LiAcTi2O6 (space group Pmm2); the Bethe-Salpeter equation (on r²SCAN's bands); S_1 exciton binding energy (BSE): 0.394 eV; energy difference ΔE between the first non-dark singlet state and the lowest singlet state: 394 meV; ΔE_ST: 3.7 meV
CuC4N3 (space group Ima2); r²SCAN+D4; heat of formation: 0.43 eV/atom
TlIn2Cl3 (space group C2/m); vdW-DF-cx; magnetic moment: 0.00 μB per atom
YOTeBr (space group P4/nmm); r²SCAN+rVV10; cell volume per atom: 24.1 Å³ per atom
Li5B4C6 (space group C2/m); r²SCAN+rVV10; volumetric mass density: 2.26 g/cm³; E_compound − E_competing phases: 19 meV per atom; atomization energy per atom: 5.66 eV/atom; DOS at E_F: 0.11 per eV per atom
Hg3AlOF7 (space group P3m1); r²SCAN+D4; volumetric mass density: 7.12 g/cm³; E_compound − E_competing phases: 129 meV per atom
NbZnGa2 (space group I4/mmm); r²SCAN; heat of formation: -0.24 eV/atom
NaLi2TaS4 (space group I-42m); r²SCAN; magnetic moment: 0.00 μB per atom